DFT results

Compound  System  Functional  Remark  Net p spin on the atom (in its PAW sphere) [electrons]
monoclinic HfO$_2$  sulfur atom occupying an oxygen lattice site complexed with a silicon atom occupying a hafnium lattice site, charge +1, spin 1/2, on the O site with 4 Hf at a mean 2.20 Å, about C1 symmetry, nucleus: O with 3 Hf at 2.12 to 2.19 Å and 1 S at 2.35 Å, 2.35 Å from the atom with the most spin  HSE06 hybrid DFT  this charge is never the stable one  0.309